DFT results

crystal; system; theory; remark; Zr 3d5/2 relative binding energy (substrate line set to zero) [eV]; initial-state Zr 3d5/2 chemical shift referenced to the substrate signal [eV]; core-hole screening contribution to the Zr 3d5/2 BE shift relative to the substrate signal [eV]
bare m-ZrO2(-111) surface; "surface Zr atom (bonded to 6 O, and to F of the adsorbate; 1.6 Å below the adsorbate-free surface's top heavy atom; one of 2 alike) beside reacted ClF3 (split into ClF (on O and Zr) and 2 × F (on Zr)), adsorbed at a surface density of 0.75 × 10¹⁴ per cm²"; r2SCAN ΔSCF on r2SCAN+rVV10 geometries; "its lab check passed, but had no case like this; other products may be lower; less sure for a transition metal in a compound"; 0.06; -0.10; 0.16